Computed values

(103) tetragonal Mg₂BaSi₂ surface (I4/mmm, No. 139) | r²SCAN | r2SCAN molecular adsorption energy of NH₃: -0.87 eV
(121) orthorhombic Cu₄Tm₃Si₄ surface (Immm, No. 71) | r²SCAN | r2SCAN molecular adsorption energy of NH₃: -1.21 eV
(121) orthorhombic Cu₄Sc₃Ge₄ surface (Immm, No. 71) | r²SCAN | r2SCAN molecular adsorption energy of NH₃: -1.25 eV